At the r2SCAN meta-GGA level, CaPtSi$_3$ [I4mm, no. 107] shows a density ρ of 6.03 g/cm3, a cohesive energy E$_c$ of 5.04 eV/atom and a density of states at the Fermi energy of 0.27 per eV per atom.

At the r2SCAN+rVV10 level, HgCrO$_2$F$_4$ [C2, no. 5] shows a density ρ of 5.81 g/cm3, a decomposition energy (negative if stable) of 140 meV atom⁻¹ and a cohesive energy E$_c$ of 3.54 eV/atom.

According to DFT-LDA, La2Sn2O7 [Fd-3m] has a density ρ of 6.98 g/cm3.

When Mg2SnO4 (spinel, Fd-3m) is measured, the density is 4.864 g/cm³ (X-ray density). At the r2SCAN meta-GGA level, ordered inverse spinel Mg$_2$SnO$_4$ [P4$_1$22, no. 91] shows a density ρ of 4.76 g/cm3, a decomposition energy (negative if stable) of -11 meV atom⁻¹ and a cohesive energy E$_c$ of 5.09 eV/atom.

At the r2SCAN meta-GGA level, LaRuSi [P4/nmm, no. 129] shows a density ρ of 6.88 g/cm3, a decomposition energy (negative if stable) of -32 meV atom⁻¹, a cohesive energy E$_c$ of 5.81 eV/atom and a density of states at the Fermi energy of 0.72 per eV per atom.

At the r2SCAN meta-GGA level, PdCuZn2 [Pmmn] shows a density ρ of 9.40 g/cm3, a decomposition energy (negative if stable) of 21 meV atom⁻¹, a cohesive energy E$_c$ of 3.07 eV/atom and a density of states at the Fermi energy of 0.31 per eV per atom.

At the r2SCAN+rVV10 level, Ba4NTe2F [P4mm] shows a density ρ of 5.36 g/cm3, a decomposition energy (negative if stable) of 56 meV atom⁻¹ and a cohesive energy E$_c$ of 4.50 eV/atom.

According to r2SCAN+rVV10, calcite-type InBO$_3$ has a density ρ of 5.54 g/cm3 and a cohesive energy E$_c$ of 5.84 eV/atom.

Experiment gives CaHCl (P4/nmm) a density of 2.45 g/cm³ (PbClF type, 298 K). At the r2SCAN meta-GGA level, PbFCl-type CaHCl [P4/nmm] shows a density ρ of 2.54 g/cm3, a decomposition energy (negative if stable) of -31 meV atom⁻¹ and a cohesive energy E$_c$ of 3.65 eV/atom.

At the r2SCAN meta-GGA level, HoPt [Pnma] shows a density ρ of 13.90 g/cm3 and a density of states at the Fermi energy of 0.53 per eV per atom.

At the r2SCAN meta-GGA level, Ni$_{10}$Pd$_2$Sn$_3$Te$_2$ [I4mm, no. 107] shows a density ρ of 9.47 g/cm3, a decomposition energy (negative if stable) of 64 meV atom⁻¹, a cohesive energy E$_c$ of 4.22 eV/atom and a density of states at the Fermi energy of 0.43 per eV per atom.

At the vdW-DF-cx level, PbMgGe$_2$Cl$_{14}$ [P$\bar{3}$1c, no. 163] shows a density ρ of 2.62 g/cm3 and a decomposition energy (negative if stable) of 33 meV atom⁻¹.

At the r2SCAN meta-GGA level, HfGaSb [I4/mmm, no. 139] shows a density ρ of 9.81 g/cm3, a cohesive energy E$_c$ of 4.32 eV/atom and a density of states at the Fermi energy of 0.64 per eV per atom.

According to r2SCAN meta-GGA, AcTh$_3$N$_5$ [P3m1, no. 156] has a density ρ of 9.87 g/cm3, a decomposition energy (negative if stable) of 38 meV atom⁻¹ and a cohesive energy E$_c$ of 6.70 eV/atom.

In the lab, Th3N4 (R-3m) shows a density of 10.5 g/cm³ (rhombohedral, theoretical (full) density). According to r2SCAN+rVV10, Th3N4 [R-3m] has a density ρ of 10.60 g/cm3, a decomposition energy (negative if stable) of -226 meV atom⁻¹ and a cohesive energy E$_c$ of 7.40 eV/atom.

According to r2SCAN meta-GGA, RhPb$_2$ [I4/mcm, no. 140] has a density ρ of 12.92 g/cm3, a cohesive energy E$_c$ of 3.80 eV/atom and a density of states at the Fermi energy of 0.492 per eV per atom.